## VHf2TaC4 in R-3m, substitutional Nb on the Hf site, 1 out of 8
MS-PBEl results
density of states within about 0.4 eV of the Fermi level: 0.333 states/eV per atom

## PtNiCu2 in P4/mmm, neutral missing Pt atom, 32 atoms per supercell
r²SCAN results
density of states within about 0.4 eV of the Fermi level: 0.966 states/eV per atom
spin polarisation near the Fermi level: -2.04 %
net spin moment of the cell: 1.439 μB
largest spin moment on one atom: 0.658 μB

## ScHf4N5 in R-3m
MS1 results
density of states within about 0.4 eV of the Fermi level: 0.256 states/eV per atom

## A15 triniobium aluminide, substitutional Ga on the Al site, with 25% gallium
rVV10 results
remark: doubtful: the cells may differ in a second way, such as a distortion that only some of them made, so their differences needn't come from the stated change
density of states within about 0.4 eV of the Fermi level: 1.270 states/eV per atom

## Hf6HgBiPb in P-6
r2SCAN+rVV10 results
density of states within about 0.4 eV of the Fermi level: 0.561 states/eV per atom

## L12 PdCu3 in Pm-3m
WC results
density of states within about 0.4 eV of the Fermi level: 0.396 states/eV per atom

## Y2TaPt9 in P4/mmm, substitutional Zr on the Y site, 1 out of 4
PBEsol results
density of states within about 0.4 eV of the Fermi level: 0.250 states/eV per atom

## Ti4CrPd3 in P4/mmm
MS0 results
density of states within about 0.4 eV of the Fermi level: 1.067 states/eV per atom

## BaPdGa in P213
r2SCAN+SOC results
density of states within about 0.4 eV of the Fermi level: 0.641 states/eV per atom

## SrAg6As2 in P4/mmm, Cu substituting for Ag (site 1 of 3), 1 in 24
PBEsol results
density of states within about 0.4 eV of the Fermi level: 0.318 states/eV per atom

## Ti8C5 in R-3m, substitutional Ge on the C site (site 3 of 3), 1 out of 10
LDA results
remark: doubtful: the average over energy may be far from the value at the Fermi level itself, and can even change the other way
density of states within about 0.4 eV of the Fermi level: 0.574 states/eV per atom

## Ba2Mg3Ag in R-3m
sX-LDA results
density of states within about 0.4 eV of the Fermi level: 0.791 states/eV per atom

## Cr4AuGaC2 in P-6m2
BEEF-vdW results
remark: doubtful: the cells may be in different spin or electronic states, so their differences needn't come from the stated change
density of states within about 0.4 eV of the Fermi level: 1.005 states/eV per atom

## SrPt2ZnIn in I-4m2, neutral In antisite on the Sr site, 25 atoms per supercell
PBEsol results
density of states within about 0.4 eV of the Fermi level: 0.418 states/eV per atom

## TiPt2S2Se4 in P-3m1, substitutional Cl on the Se site (site 1 of 2), 1 out of 16
rVV10 results
density of states within about 0.4 eV of the Fermi level: 0.470 states/eV per atom

## B20 PtAl in P213, Ir substituting for Al, 1 in 32
MS-PBEl results
density of states within about 0.4 eV of the Fermi level: 0.269 states/eV per atom